[the study of doping limits (r2SCAN+rVV10, against HSE06's band edges)] In2AsSe (space group No. 164): p-type doping limit above the valence-band top = 0.46 eV, n-type doping limit below the conduction-band bottom = -0.46 eV
[DFT-r2SCAN] BaSc8As4Se6 (space group P2/m): computed band gap = 0.00 eV
[DFT-r2SCAN] Hf3WC4 (hafnium tungsten carbide) (space group No. 194): computed band gap = 0.00 eV
[DFT-r2SCAN] intermetallic VWIn (space group No. 129): net moment = 0.00 μB/atom
[DFT-HSE06] LaCuO3 (space group R-3c): computed band gap = 1.74 eV
[DFT-r2SCAN] Zr5Ge4 (zirconium germanide) (space group No. 62): density = 7.11 g/cm³, energy above competing phases = -35 meV/atom, cohesive energy = 5.81 eV/atom, states at Fermi level = 0.40 per eV per atom
[DFT-r2SCAN] Cu11S9 (copper sulfide) (space group No. 160), (0001) facet: surface energy = 0.23 J/m2
[DFT-r2SCAN] intermetallic Sr2Sn (space group No. 225): density = 3.80 g/cm³, cohesive energy = 3.02 eV/atom; vs experiment: Sr2Sn (NiSiTi type, Pnma): density 4.29 g/cm³ (X-ray diffraction)
[r2SCAN+U] calcium copper titanium oxide (space group No. 204): energy of formation = -2.59 eV/atom
[RPBE] KSrRh3PtBi4 (space group No. 2), (010) facet, slab: large (remark: relaxed again into space group P2_1/m, with a volume 8% larger than its try's): adsorption energy of H by RPBE = -0.15 eV, adsorption energy of S by RPBE = -0.85 eV, adsorption energy of H less that of S by RPBE = 0.70 eV
[r2SCAN+D4] AgCuSb2S4 (space group No. 26): shear modulus = 14 GPa, Young's modulus = 38 GPa
[r2SCAN+rVV10] Na3Li3Sb2 (sodium lithium antimonide) (space group No. 156): shear modulus = 19 GPa, Young's modulus = 46 GPa
[DFT-r2SCAN] intermetallic Ni8Zn3Ga3Sn10 (space group No. 160): energy of formation = -0.18 eV/atom
[HSE06, as a correction to r2SCAN+U] La2NiGeO6 (space group P21/c), (112) surface, against: GaAs: ionisation energy by HSE06 = 6.80 eV, electron affinity by HSE06 = 2.05 eV
[DFT-r2SCAN] LiCu4Cd10Ga5S20 (space group No. 3): energy of formation = -0.79 eV/atom
[DFT-r2SCAN] intermetallic Ti3Sn (space group No. 225): volume = 17.9 Å³/atom
[DFT-r2SCAN] intermetallic Ta8NiPd (space group No. 123): volume = 17.0 Å³/atom
[HSE06+D3] Li2Cd2S3 (lithium cadmium sulfide) (space group No. 166): computed band gap = 2.89 eV
[DFT-HSE06] KNaAl2Te2S2 (space group No. 90): computed band gap = 2.96 eV
[DFT-PBEsol] scandium orthoniobate (space group No. 12): net moment = 0.00 μB/atom
[r2SCAN+rVV10, for its lowest face] NaDyO2 (sodium dysprosium oxide) (space group No. 15) (remark: 4f levels left out): surface energy = 0.99 J/m², ionisation energy of the face = 4.44 eV
[r2SCAN+rVV10] aluminium monotelluride (space group No. 12), neutral Al vacancy (V_Al): change of the net moment by a vacancy = 0.57 μB
[DFT-r2SCAN] Li2ThO3 (lithium thorium oxide) (space group No. 65): net moment = 0.00 μB/atom
[DFT-r2SCAN] Ca3Nb4O14 (space group R-3m) (remark: the magnetic order is undecided): net moment = 0.10 μB/atom